Computed values

Rh₃TlB (Pm3̄m); DFT-r2SCAN; enthalpy of formation -0.20 eV per atom
Tl2Lu2CdTe5 (P3m1); DFT-HSE06; enthalpy of formation -1.03 eV per atom
K₃BaRhO₅ (P1); DFT-r2SCAN; enthalpy of formation -1.53 eV per atom
ScWF₆ (P4/m); DFT-r2SCAN; enthalpy of formation -3.22 eV per atom
Na2Ta4W5H10 (I4/mmm); DFT-r2SCAN; enthalpy of formation -0.14 eV per atom
LiGdSiTe₄ (Pnma); DFT-r2SCAN; enthalpy of formation -0.84 eV per atom
Mn₃CrO₆ (Ibca); r2SCAN+U; enthalpy of formation -2.09 eV per atom
Lu₆B₁₄O₂₁Cl₁₈ (P1); r2SCAN+rVV10; enthalpy of formation -2.56 eV per atom
AgNi(SeO4)2 (P-1); DFT-r2SCAN; enthalpy of formation -0.68 eV per atom
BaMg2P2 (Pnma); r2SCAN+rVV10; enthalpy of formation -1.11 eV per atom
Ag2ZrF8 (I422); DFT-r2SCAN; enthalpy of formation -2.51 eV per atom
vacancy-ordered double perovskite Rb₂SnBr₆ (Fm3̄m); vdW-DF3-opt2; enthalpy of formation -1.23 eV per atom
InZr2F9 (P-3m1); DFT-PBE; enthalpy of formation -3.38 eV per atom
ZrTeBr6 (C2); optB86b-vdW; enthalpy of formation -0.89 eV per atom
BaCuSF (P4/nmm); DFT-HSE06; enthalpy of formation -2.24 eV per atom
MgFe₂P₂ (I4/mmm); DFT-PBE; enthalpy of formation -0.62 eV per atom
LiCrO2 (Cmc21); DFT-r2SCAN; enthalpy of formation -2.40 eV per atom
GdRh₅H₄ (P1); DFT-r2SCAN; enthalpy of formation -0.23 eV per atom
CaMnNi₄ (F4̄3m); DFT-r2SCAN; enthalpy of formation -0.11 eV per atom
Li₂CoSi₃ (R3̄m); DFT-r2SCAN; enthalpy of formation -0.20 eV per atom
KGdPt₄ (F4̄3m); DFT-r2SCAN; enthalpy of formation -0.74 eV per atom
Li₃GdCl₆ (C2); r2SCAN+rVV10; enthalpy of formation -2.31 eV per atom
CsBiS₂ (P6₃/mmc); r2SCAN+rVV10; enthalpy of formation -0.94 eV per atom
ordered Cs₀.₆Rb₀.₄Au (C2/m); DFT-PBE; enthalpy of formation -0.25 eV per atom